Computed values

Compound; Case; Functional; Remark; Result
amorphous oxide of In and Ga in the atomic ratio 1:2; "Ga atom (with a share of the trapped electrons; neighbours O at 1.84, 1.90 and 1.93 Å; nearest metal Ga at 2.64 Å; 1.62 Å from the defect) at an O vacancy (charge 0; the missing O was bonded to 1 In and 3 Ga; nearest metals Ga at 1.6 Å, Ga at 1.7 Å, Ga at 2.3 Å, In at 2.7 Å and Ga at 3.2 Å)"; LAK ΔSCF on r2SCAN geometries; "not checked against measurements; a learned potential made the glass"; core-level Ga 2p binding-energy shift (relative to its element's mean in the defect-free film) -0.79 eV
amorphous mixed oxide of indium, gallium and zinc in the atomic proportions 2:3:1; "Ga atom (with a share of the trapped electrons; neighbours O at 1.89, 1.91 and 2.04 Å; nearest metal Zn at 2.62 Å; 1.51 Å from the defect) at an O vacancy (charge 0; the missing O was bonded to 2 Ga and 1 Zn; nearest metals Ga at 1.5 Å, Zn at 1.8 Å, In at 2.5 Å, Ga at 3.0 Å and Zn at 3.2 Å)"; r2SCAN ΔSCF; "not checked against measurements; a learned potential made the glass"; core-level Ga 2p binding-energy shift (relative to its element's mean in the defect-free film) -0.72 eV
amorphous Ga-Zn oxide (Ga:Zn = 2:1); "Ga atom (neighbours O at 1.88, 1.92, 1.92 and 1.96 Å; H at 1.69 Å; nearest metal Zn at 2.80 Å; 1.69 Å from the defect) at interstitial H (charge -1; as H on metal; nearest metals Ga at 1.7 Å, Ga at 1.8 Å, Zn at 2.7 Å, Zn at 3.0 Å and Ga at 3.1 Å)"; LAK ΔSCF on r2SCAN geometries; "not checked against measurements; a learned potential made the glass; usually not the lowest form at this charge; without the cell's charged background, about 0.2 eV higher per unit of positive charge"; core-level Ga 2p binding-energy shift (relative to its element's mean in the defect-free film) -0.52 eV
Si3N4 on polar Al0.25Ga0.75N surfaces; "Ga atom (bonded to 3 N at 1.87 to 2.10 Å and 1 Si at 2.47 Å; 1.8 Å from the defect's centre; 1.1 Å into the Al0.25Ga0.75N from the interface at the N face (000-1) of Al0.25Ga0.75N) at an N vacancy (charge -1; 0.8 Å into the Al0.25Ga0.75N from the interface at the N face (000-1) of Al0.25Ga0.75N) in a stack"; HSE06 ΔSCF; "atoms' shifts narrowly missed their lab check; one small model of the interface"; core-level Ga 2p binding-energy shift (relative to the same atom without the defect) -0.85 eV
amorphous mixed oxide of indium, gallium and zinc in the atomic proportions 3:2:1; "Ga atom (neighbours O at 1.82, 1.88 and 1.94 Å; H at 1.52 Å; nearest metal Zn at 2.77 Å; 1.52 Å from the defect) at an O vacancy holding one H (charge -1; as H on metal; the missing O was bonded to 1 In, 1 Ga and 1 Zn; nearest metals In at 1.7 Å, Ga at 1.8 Å, Ga at 2.7 Å, Ga at 3.1 Å and In at 3.7 Å)"; LAK ΔSCF on r2SCAN geometries; "not checked against measurements; a learned potential made the glass; metals trap two of the electrons, and in HSE06 such forms are almost never as stable as charge +1; includes a lasting rearrangement of the glass; without the cell's charged background, about 0.2 eV higher per unit of positive charge"; core-level Ga 2p binding-energy shift (relative to its element's mean in the defect-free film) 0.02 eV